First-principles data

- AsKMn (space group P4/nmm): r2SCAN+rVV10 3p orbital population per K atom (occupied states) 6.0, occupied K 3p band centre relative to the VBM -14.84 eV, 3d orbital population per Mn atom (occupied states) 5.5, occupied Mn 3d band centre relative to the VBM -2.95 eV, 4s orbital population per As atom (occupied states) 1.7, occupied As 4s band centre relative to the VBM -10.44 eV
- BaCeO$_{8}$P$_{2}$ (space group C2/c): r2SCAN 3p orbital population per P atom (occupied states) 1.0, occupied P 3p band centre relative to the VBM -4.71 eV, 2p orbital population per O atom (occupied states) 4.9, occupied O 2p band centre relative to the VBM -2.36 eV
- ordered Y$_{2}$PSe$_{0.5}$S$_{0.5}$ (space group P2/m): r2SCAN 4d orbital population per Y atom (occupied states) 2.0, 3p orbital population per P atom (occupied states) 4.0, E$_{F}$-referenced center of mass of the occupied P 3p partial DOS -3.39 eV, 4p orbital population per Se atom (occupied states) 4.7, E$_{F}$-referenced center of mass of the occupied Se 4p partial DOS -4.86 eV, 3p orbital population per S atom (occupied states) 4.8
- N$_{2}$PS$_{3}$Y$_{6}$ (space group C2/m): r2SCAN 3p orbital population per S atom (occupied states) 4.7, E$_{F}$-referenced center of mass of the occupied S 3p partial DOS -4.96 eV
- Ga$_{8}$LaNi$_{4}$ (space group I4/mmm): r2SCAN 4s orbital population per Ga atom (occupied states) 1.0, E$_{F}$-referenced center of mass of the occupied Ga 4s partial DOS -6.99 eV, 4p orbital population per Ga atom (occupied states) 2.2, E$_{F}$-referenced center of mass of the occupied Ga 4p partial DOS -4.26 eV
- Ag$_{2}$Cu$_{4}$Sr$_{3}$ (space group C2/m): r2SCAN 3d orbital population per Cu atom (occupied states) 9.9, E$_{F}$-referenced center of mass of the occupied Cu 3d partial DOS -2.80 eV, 4d orbital population per Ag atom (occupied states) 9.9, E$_{F}$-referenced center of mass of the occupied Ag 4d partial DOS -5.28 eV
- B$_{12}$Ba$_{2}$H$_{12}$ (space group Fm$\bar{3}$): r2SCAN 5p orbital population per Ba atom (occupied states) 6.0, E$_{F}$-referenced center of mass of the occupied Ba 5p partial DOS -16.50 eV, 2p orbital population per B atom (occupied states) 2.4, E$_{F}$-referenced center of mass of the occupied B 2p partial DOS -8.27 eV, 1s orbital population per H atom (occupied states) 0.9, E$_{F}$-referenced center of mass of the occupied H 1s partial DOS -8.56 eV
- CaF$_{8}$Mg$_{2}$Zn (space group Cmmm): r2SCAN 3d orbital population per Zn atom (occupied states) 10, occupied Zn 3d band centre relative to the VBM -2.36 eV, 2p orbital population per F atom (occupied states) 5.8, occupied F 2p band centre relative to the VBM -1.99 eV
- L21 GaNi$_{2}$Ti: r2SCAN 4p orbital population per Ga atom (occupied states) 2.8, E$_{F}$-referenced center of mass of the occupied Ga 4p partial DOS -3.75 eV
- ordered LaGa$_{1.5}$Al$_{1.5}$ (space group P$\bar{6}$m2): r2SCAN 4p orbital population per Ga atom (occupied states) 2.1, E$_{F}$-referenced center of mass of the occupied Ga 4p partial DOS -2.93 eV, 3p orbital population per Al atom (occupied states) 2.0, E$_{F}$-referenced center of mass of the occupied Al 3p partial DOS -3.08 eV
- Ga$_{3}$Pt$_{2}$RhSc$_{3}$ (space group P$\bar{6}$2m): r2SCAN 4s orbital population per Ga atom (occupied states) 1.2, E$_{F}$-referenced center of mass of the occupied Ga 4s partial DOS -6.75 eV, 4p orbital population per Ga atom (occupied states) 2.4, E$_{F}$-referenced center of mass of the occupied Ga 4p partial DOS -2.91 eV
- C13H9AlBCl6N (space group P-1): r2SCAN+rVV10 2p orbital population per N atom (occupied states) 3.5, occupied N 2p band centre relative to the VBM -6.78 eV, 1s orbital population per H atom (occupied states) 0.7, occupied H 1s band centre relative to the VBM -5.78 eV, 3p orbital population per Al atom (occupied states) 0.8, occupied Al 3p band centre relative to the VBM -3.12 eV
- AlGe$_{3}$Ni$_{12}$ (space group P4/mmm): r2SCAN 4p orbital population per Ge atom (occupied states) 3.0, E$_{F}$-referenced center of mass of the occupied Ge 4p partial DOS -4.97 eV
- marcasite-type RuSb$_{2}$: r2SCAN 4d orbital population per Ru atom (occupied states) 7.6, occupied Ru 4d band centre relative to the VBM -2.23 eV, 5s orbital population per Sb atom (occupied states) 1.6, occupied Sb 5s band centre relative to the VBM -9.33 eV, 5p orbital population per Sb atom (occupied states) 3.2, occupied Sb 5p band centre relative to the VBM -3.15 eV
- In$_{2}$Zn$_{4}$Zr$_{3}$ (space group C2/m): r2SCAN 5p orbital population per In atom (occupied states) 3.0, E$_{F}$-referenced center of mass of the occupied In 5p partial DOS -2.70 eV
- CuSn$_{2}$Ti$_{6}$ (space group P$\bar{6}$2m): r2SCAN 5p orbital population per Sn atom (occupied states) 3.2, E$_{F}$-referenced center of mass of the occupied Sn 5p partial DOS -2.94 eV